Q: What does HSE06+D3 give for B2Cl3I3 [Pm] (P = 1.5 GPa)?
A: The lowest optical phonon at the zone centre (negative if imaginary) is 26.49 cm⁻¹.

Q: What does PET-OMAD-S (machine-learned potential) give for the lead cadmium sulfide PbCd3S4 [Cm] (at the lattice parameters of PbCd3Se4)?
A: The lowest optical phonon at the zone centre (negative if imaginary) is 34.74 cm⁻¹.

Q: What does GFN1-xTB (tight binding) give for Sn2Ge5Si [P3m1] (uniaxial [0001] strain of +3%, laterally clamped)?
A: The lowest optical phonon at the zone centre (negative if imaginary) is 34.89 cm⁻¹.

Task: estimate the r²SCAN result for CuGa3As2Te2 [P-4m2].
Answer: lowest optical phonon at the zone centre (negative if imaginary) 50.36 cm⁻¹, mean lattice thermal conductivity at 300 K 13.82 W/(m K), lattice thermal conductivity across the c axis at 300 K 15.61 W/(m K), lattice thermal conductivity along the c axis at 300 K 10.26 W/(m K) and mean lattice thermal conductivity at 300 K with a single isotope of each element 14.21 W/(m K)

Task: estimate the HSE06 result for LaLuCu2O2Te2 [P4mm].
Answer: lowest optical phonon at the zone centre (negative if imaginary) 46.14 cm⁻¹

Q: What does HISS give for YCuSn [P63mc]?
A: The lowest optical phonon at the zone centre (negative if imaginary) is 101.4 cm⁻¹.

Task: estimate the PBEsol result for AgAl3As2Te2 [P-4m2].
Answer: lowest optical phonon at the zone centre (negative if imaginary) 31.65 cm⁻¹

Q: What does r2SCAN+D3(BJ) give for boron triiodide [P6_3/m] (P = 8 GPa)?
A: The lowest optical phonon at the zone centre (negative if imaginary) is 56.32 cm⁻¹.